Simulation summary

With PET-OMat-S (machine-learned potential), we obtain for Ta$_{3}$MnFe$_{2}$ [P4/mmm, tetragonal] a volume per atom of 14.3 Å3/atom.

With HSE06 hybrid DFT, we obtain for ZnGaF5 [Immm] (-3% uniaxial strain along [100]) a volume per atom of 12.5 Å3/atom.

Calculations on KAgCrO$_{4}$ [I$\bar{4}$, tetragonal] with SCAN0 yield a calculated E$_{g}$^dir of 4.295 eV.

Calculations on Ni$_{2}$NbGe$_{2}$ [I4/mmm, tetragonal] with DFT (PBEsol) yield a bulk modulus K of 185 GPa.